Simulation summary

Compound; Space group; Case; Method; Remark; Result
paramelaconite (Cu4O3); -; (110)-plane biaxial strain: -2.4%, cell clamped out of plane; CHGNet 0.3.0 (machine-learned potential); -; "energy relative to the unstrained structure 11.20 meV atom⁻¹; average in-plane stress (tensile positive) -6.733 GPa"
C8H8OS2; P-1, no. 2; -; HSE06+D3(BJ); doubtful: the cell isn't fully relaxed; calculated energy band gap 2.8 eV